First-principles data

Formula	Symmetry	System	Functional	Remark	Result
Co1 Zn1 Zr2	P4/mmm	-	DFT-HSE06	not the ground state; doubtful	frequency of the lowest Γ-point optical mode (negative values denote imaginary frequencies) 98.22 cm-1
F3 Na1 Zn1	R3c	-	DFT-PBEsol	-	frequency of the lowest Γ-point optical mode (negative values denote imaginary frequencies) 112.8 cm-1
Hf3 Ir2 Nb3 Ru4	P4/mmm	-	SevenNet-l3i5 (machine-learned potential)	-	frequency of the lowest Γ-point optical mode (negative values denote imaginary frequencies) -66.84 cm-1
MgZn6Se5Te2	R3m	-	PET-OMAD-S (machine-learned potential)	-	frequency of the lowest Γ-point optical mode (negative values denote imaginary frequencies) 23.64 cm-1
Pb2 Sr1 Te3	P-3m1	-	PET-OMat-S (machine-learned potential)	-	frequency of the lowest Γ-point optical mode (negative values denote imaginary frequencies) 36.56 cm-1
Ir1 Pb4 Rh1	P4/mmm	-	PET-OMat-S (machine-learned potential)	-	frequency of the lowest Γ-point optical mode (negative values denote imaginary frequencies) 28.61 cm-1
C2 Ge2 Hf1 Si3	P-4m2	-	SevenNet-l3i5 (machine-learned potential)	-	frequency of the lowest Γ-point optical mode (negative values denote imaginary frequencies) 30.84 cm-1
Rb1 Sc2 Se4 Tl1	P-6m2	-	DFT-PBEsol	-	frequency of the lowest Γ-point optical mode (negative values denote imaginary frequencies) 41.92 cm-1; orientationally averaged electronic relative permittivity εr,∞ 8.293; n_avg (long-wavelength limit, mean over directions) 2.880
As1 Lu1 Sb1 Y1	R3m	-	MACE-MPA-0 (machine-learned potential)	-	frequency of the lowest Γ-point optical mode (negative values denote imaginary frequencies) 101.5 cm-1
Ag2 Ca1 Sn2 Y1	P-3m1	-	DFT-HSE06	-	frequency of the lowest Γ-point optical mode (negative values denote imaginary frequencies) -50.55 cm-1
Co4 Fe1 Re5	P4/mmm	-	SevenNet-l3i5 (machine-learned potential)	-	frequency of the lowest Γ-point optical mode (negative values denote imaginary frequencies) 50.39 cm-1
Co1 Fe3	P2/m	-	PET-OMat-S (machine-learned potential)	-	frequency of the lowest Γ-point optical mode (negative values denote imaginary frequencies) 167.5 cm-1
Fe2PtAlC	P4/mmm	-	DFT-r2SCAN	doubtful	frequency of the lowest Γ-point optical mode (negative values denote imaginary frequencies) -68.18 cm-1
SrGaSiH	P3m1	+2.4% biaxial strain in the (10-10) plane	DFT-PBEsol	-	frequency of the lowest Γ-point optical mode (negative values denote imaginary frequencies) 119.3 cm-1
Cl6 Cs2 Li1 Mn1	Fm-3m	-	SevenNet-l3i5 (machine-learned potential)	-	frequency of the lowest Γ-point optical mode (negative values denote imaginary frequencies) 50.69 cm-1
C2 Si2 Ta1 Ti3	Pmm2	-	MACE-MPA-0 (machine-learned potential)	-	frequency of the lowest Γ-point optical mode (negative values denote imaginary frequencies) 81.25 cm-1
ordered La4PTe2Se0.5S0.5	C2/m	-	DFT-PBEsol	-	frequency of the lowest Γ-point optical mode (negative values denote imaginary frequencies) 62.72 cm-1
Hg1 Pb4 S5	I4	-	PET-OMAD-S (machine-learned potential)	-	frequency of the lowest Γ-point optical mode (negative values denote imaginary frequencies) -45.57 cm-1
Ti3ZrIn2C2	P-3m1	-	PET-OMAD-S (machine-learned potential)	-	frequency of the lowest Γ-point optical mode (negative values denote imaginary frequencies) 36.74 cm-1
Mg3Be3Se5Te	P3m1	-	PET-OMat-S+D3(BJ) (machine-learned potential)	-	frequency of the lowest Γ-point optical mode (negative values denote imaginary frequencies) 27.63 cm-1
Cu2 Ga1 O4 V1	P-6m2	-	MACE-MPA-0 (machine-learned potential)	-	frequency of the lowest Γ-point optical mode (negative values denote imaginary frequencies) 29.96 cm-1
Pu1 Ru1	Pm-3m	+1.6% [110] uniaxial strain	DFT-r2SCAN	doubtful	frequency of the lowest Γ-point optical mode (negative values denote imaginary frequencies) 126.0 cm-1
Al4 In1 Rh1 Sc1	P4/mmm	-	DFT-HSE06	-	frequency of the lowest Γ-point optical mode (negative values denote imaginary frequencies) 117.0 cm-1
Ge5 Ni1 Pt4 Ti5	R3m	-	PET-OMat-S (machine-learned potential)	-	frequency of the lowest Γ-point optical mode (negative values denote imaginary frequencies) 43.45 cm-1
Au1 Ca1 In3	I4mm	-	DFT-PBEsol	-	frequency of the lowest Γ-point optical mode (negative values denote imaginary frequencies) 49.18 cm-1
Hg1 Mn6 Te7	I-4m2	-	MACE-MPA-0 (machine-learned potential)	-	frequency of the lowest Γ-point optical mode (negative values denote imaginary frequencies) 22.98 cm-1
Al2 Cu1 P1 S2	I-4m2	-	PET-MAD-S 1.6+D3(BJ) (machine-learned potential)	-	frequency of the lowest Γ-point optical mode (negative values denote imaginary frequencies) 86.76 cm-1
SrHfTeO6	P312	-	DFT-PBEsol	-	frequency of the lowest Γ-point optical mode (negative values denote imaginary frequencies) 89.96 cm-1; orientationally averaged electronic relative permittivity εr,∞ 3.614; n_avg (long-wavelength limit, mean over directions) 1.901; linear birefringence (e-ray index minus o-ray index) -0.241
ordered Mg0.25Cd0.75S0.75Te0.25	P3m1	-	PET-OMat-S (machine-learned potential)	-	frequency of the lowest Γ-point optical mode (negative values denote imaginary frequencies) 17.09 cm-1
Ag1 Al3 Cu1 Ni3	Pmm2	-	SevenNet-0 (machine-learned potential)	-	frequency of the lowest Γ-point optical mode (negative values denote imaginary frequencies) 68.94 cm-1
C14H16N2O6	P-1	at a pressure of 4 GPa	r²SCAN+D3(BJ)	-	frequency of the lowest Γ-point optical mode (negative values denote imaginary frequencies) 81.84 cm-1
Ba3 Co1	Cmmm	-	DFT-PBEsol	-	frequency of the lowest Γ-point optical mode (negative values denote imaginary frequencies) -58.53 cm-1